Task: estimate the PET-MAD-S 1.6 (machine-learned potential) result for Be2 Cd2 S1 Te3 [Pmm2, #25].
Answer: shear modulus (Hill average) 22.74 GPa, Young's modulus (Hill average) 59.39 GPa, Poisson's ratio (Hill average) 0.306, longitudinal speed of sound in a polycrystal 3.937 km/s, transverse speed of sound in a polycrystal 2.082 km/s and elastic Debye temperature 233.8 K

Q: What does DFT (r2SCAN) give for Ag1 C1 Co3 [Pm3̄m, #221] (remark: doubtful)?
A: The shear modulus (Hill average) is 93.55 GPa, the Young's modulus (Hill average) is 241.2 GPa, the elastic constant C11 is 351.4 GPa, the elastic constant C12 is 110.3 GPa, the elastic constant C44 is 78.90 GPa and the Poisson's ratio (Hill average) is 0.289.

Q: What does DFT (PBEsol) give for F6 Pd1 Sr1 [Fm3̄m, #225]?
A: The shear modulus (Hill average) is 18.26 GPa, the Young's modulus (Hill average) is 48.95 GPa, the elastic constant C11 is 130.3 GPa, the elastic constant C12 is 11.38 GPa and the elastic constant C44 is 5.89 GPa.

Q: What does DFT (PBEsol) give for germanium dioxide (GeO₂) [Ama2, #40]?
A: The shear modulus (Hill average) is 19.23 GPa, the Young's modulus (Hill average) is 47.25 GPa, the Poisson's ratio (Hill average) is 0.229, the longitudinal speed of sound in a polycrystal is 3.930 km/s and the transverse speed of sound in a polycrystal is 2.331 km/s.
Experimentally, GeO2 (amorphous) has a Poisson's ratio of 0.192 and a transverse speed of sound of 2.21 km/s (290 K). Experimentally, GeO2 (amorphous, glass) has a Young's modulus of 43.3 GPa. Experimentally, GeO2 (amorphous, vitreous) has a shear modulus of 18.9 GPa (77 K). Experimentally, GeO2 (rutile, P42/mnm) has a longitudinal speed of sound of 8.56 km/s (298 K).

Q: What does PET-OMat-S (machine-learned potential) give for Cr5 Pt1 [Cmmm, #65]?
A: The shear modulus (Hill average) is 85.22 GPa, the Young's modulus (Hill average) is 198.7 GPa, the Poisson's ratio (Hill average) is 0.166, the longitudinal speed of sound in a polycrystal is 4.667 km/s, the transverse speed of sound in a polycrystal is 2.954 km/s and the elastic Debye temperature is 412.6 K.

Task: estimate the PET-OMAD-S (machine-learned potential) result for Al4 As1 Sb3 [P4̄m2, #115].
Answer: shear modulus (Hill average) 29.39 GPa, Young's modulus (Hill average) 74.75 GPa, elastic constant C11 99.43 GPa, elastic constant C12 23.13 GPa, elastic constant C13 41.67 GPa and elastic constant C33 79.34 GPa

Task: estimate the DFT (PBEsol) result for Ba1 Ca1 F4 [Cmc2₁, #36].
Answer: shear modulus (Hill average) 19.00 GPa, Young's modulus (Hill average) 50.20 GPa, Poisson's ratio (Hill average) 0.321, longitudinal speed of sound in a polycrystal 4.226 km/s and transverse speed of sound in a polycrystal 2.169 km/s

Task: estimate the DFT (PBEsol) result for Br4 Cl1 Fr2 Na3 [C2/m, #12].
Answer: shear modulus (Hill average) 7.63 GPa, Young's modulus (Hill average) 19.87 GPa, highest zone-centre vibration of the computed cell 185.1 cm⁻¹, energy of mixing from Fr2Na3Br5 and Fr2Na3Cl5 in the C2/m structure -1.808 meV/atom, Poisson's ratio (Hill average) 0.303 and longitudinal speed of sound in a polycrystal 2.521 km/s

Task: estimate the PET-OMat-S (machine-learned potential) result for Ag1 In1 Pt2 [P4/mmm, #123].
Answer: shear modulus (Hill average) 55.14 GPa, Young's modulus (Hill average) 147.4 GPa, elastic constant C11 213.2 GPa, elastic constant C12 108.7 GPa, elastic constant C13 126.0 GPa and elastic constant C33 210.2 GPa

Q: What does PET-OMat-S (machine-learned potential) give for Ga2 Ru3 Sr1 [P6/mmm, #191]?
A: The shear modulus (Hill average) is 45.87 GPa, the Young's modulus (Hill average) is 122.8 GPa, the elastic constant C11 is 157.8 GPa, the elastic constant C12 is 100.2 GPa, the elastic constant C13 is 102.0 GPa and the elastic constant C33 is 237.3 GPa.

Task: estimate the DFT (PBEsol) result for Hf1 Mg1 O6 Sc2 [R3̄, #148].
Answer: shear modulus (Hill average) 72.51 GPa, Young's modulus (Hill average) 181.8 GPa, elastic constant C11 344.0 GPa, elastic constant C12 118.9 GPa and elastic constant C13 43.09 GPa

Task: estimate the MACE-MPA-0 (machine-learned potential) result for Cd3 Mg2 S4 Te1 [R3m, #160].
Answer: shear modulus (Hill average) 14.79 GPa, Young's modulus (Hill average) 40.10 GPa, elastic constant C11 66.91 GPa, elastic constant C12 38.18 GPa, elastic constant C13 31.45 GPa and elastic constant C33 79.37 GPa